First-principles data

Within HSE06 hybrid DFT, Y2C3N6 in C2/m is found to have a calculated band-gap energy of 3.61 eV.
trigonal PbNa2S2 in P-3m1 was studied in r2SCAN meta-GGA, where its volume per atom equals 24.4 A^3/atom.
monoclinic tricalcium tungstate in C2/m was studied in DFT-LDA (remark: doubtful), where its reciprocal of the direction-averaged inverse hole effective mass equals 4.309 m_e.
Within r²SCAN+rVV10, K3F2Br in Immm (+1.5% uniaxial strain along [100]) is found to have a volume per atom of 24.7 A^3/atom.
trigonal LaLiS2 in P-3m1 was studied in r2SCAN meta-GGA, where its electron effective mass equals 0.79 m_e.
orthorhombic Cu2NiAl in Pmm2 was studied in GGA-PBEsol, where its Poisson's ratio (Voigt–Reuss–Hill average) equals 0.344, its longitudinal acoustic velocity (polycrystalline average) equals 5.665 km/s, its polycrystalline transverse sound velocity equals 2.763 km/s and its θ_D from elastic constants equals 408.0 K.
trigonal RhLa2 in P-3m1 was studied in HSE06 hybrid DFT, where its density of states within about 0.2 eV of the Fermi energy equals 0.800 states/eV per atom, its mean carrier speed at the Fermi energy equals 4.449 10⁵ m/s, its Voigt–Reuss–Hill shear modulus equals 11.10 GPa, its isotropic Young's modulus in the Voigt–Reuss–Hill (VRH) scheme equals 28.44 GPa, its C11 equals 60.46 GPa and its C12 equals 21.43 GPa.
hexagonal SnLaMg in P63/mmc was studied in OFR2, where its formation energy per atom equals -0.65 eV atom⁻¹.
Within r2SCAN meta-GGA, tetragonal SnSi5 in I-4m2 (uniaxial strain ∥ [110]: +2.4%) is found to have a mean lateral strain ε_lat of -0.638 %.
In3Al2As3P2 in R3m was studied in TASK, where its electron effective mass equals 0.13 m_e.
trigonal Sn2CaTe3 in P-3m1 was studied in HSE06 hybrid DFT, where its calculated direct band gap equals 0.949 eV.
Within DFT-LDA, tetragonal Al4Ir5RuMo2 in I4/mmm (remark: doubtful: it includes the strain energy of another functional's geometry) is found to have a formation energy per atom of -0.70 eV atom⁻¹.